r²SCAN+rVV10 gives CdBiSb (P1) a formation energy of 0.06 eV/atom.

DFT (r2SCAN) gives Cu$_3$SeTe$_3$V (R3m, #160) (remark: the magnetic order is undecided) a magnetic moment of 0.00 μB/atom.

r²SCAN+rVV10 gives a neutral Cu vacancy in Rb2CuVTe4 (Fddd) (Cu-rich) a formation energy of 1.17 eV.

DFT (r2SCAN) predicts that Ca$_4$O$_{12}$Sn$_3$Ti (R3c, #161) has a shear modulus of 80 GPa and a Young's modulus of 206 GPa.

DFT (r2SCAN) predicts that Li$_2$N$_9$Sc$_3$Zr$_5$ (Pm, #6) has a magnetic moment of 0.00 μB/atom.

the study of adsorption in HSE06+D4 (starting from r²SCAN's structures) predicts that IrMg$_2$O$_8$SbSn(100) surface (C2, #5) (slab: large) (remark: at this coverage) has an adsorption energy of OH by HSE06+D4 of 1.21 eV.

hybrid DFT (HSE06) predicts that MgBeTe2 (I-42d) has a calculated band gap of 2.86 eV.

DFT (r2SCAN) predicts that Al$_7$Ca$_6$Cu$_{16}$ (Fm-3m, #225) has a volume of 16.3 Å³/atom.

DFT (r2SCAN) predicts that HgZnTi5N4 (P3m1) has a bulk modulus of 186 GPa.

DFT (r2SCAN) gives B$_3$LiTa (R-3m, #166) a density of 7.07 g/cm³, an energy above competing phases of 28 meV/atom, a cohesive energy of 6.19 eV/atom and a states at Fermi level of 0.21 per eV per atom.

DFT (r2SCAN) gives β-ZrSi (Cmcm) a magnetic moment of 0.00 μB/atom.

DFT (r2SCAN) predicts that Hf$_2$N (P-3m1, #164) has a volume of 15.5 Å³/atom.

r²SCAN+rVV10 predicts that CsCdGa3Sn4Te4 (P-3m1) has a volume of 37.0 Å³/atom.

DFT (r2SCAN) gives GdGe₂₆Si₂₆P (R3m) a largest atomic moment of 7.01 μB, a magnetisation of 0.00 T and a lead of parallel spins over the best other order of -2 meV per magnetic atom.

DFT (r2SCAN) gives Y2AuAlO5 (P-6m2) (remark: or more) a hole mass in the heaviest direction of 50 mₑ.

DFT (r2SCAN) gives the (112) surface of Li4MgO3 (P2/c) (remark: on (112), next to Li and O) a barrier to splitting gaseous H2 in r2SCAN of 0.23 eV, a barrier to splitting adsorbed H2 in r2SCAN of 0.31 eV and a transition-state energy for splitting H2 in r2SCAN of 0.23 eV.